Computed values

According to B3LYP-D4/C-PCM, the second transition state in the aqueous cleavage of the Ga-O bond of Ga(OH)2(H2O)-OGa(OH)2(H2O) (a cluster model of Ga2O3) by HO2⁻ (keeping its O-O bond) (3 further explicit waters, etchant at 1 mol/L, a path on which the metal first binds the new group; at this point: H transfer) has a Ga-O distance (bond to the leaving group) of 1.818 Å and a magnitude of the imaginary frequency of 407 cm-1.